Simulation summary

Task: estimate the hybrid DFT (HSE06) result for Cu_i point defect near the SiO2-on-Si3N4 interface (0.5 Å into the amorphous SiO2 from interface 2, bonded to 2 N + 2 O at charge +2, bonded to 1 N + 1 O + 2 Si at charge -1) (remark: one site in one model; a metastable level; not converged with the cell's size; this method missed its lab check; includes rebonding).
Answer: vertical charge transition level above the VBM of amorphous Si3N4 (charge -1 → 0) 1.30 eV, structural relaxation energy after vertical charging, q = -1 to q = 0 1.57 eV and mass-weighted distortion ΔQ (0/-1) 11.3 amu^½ Å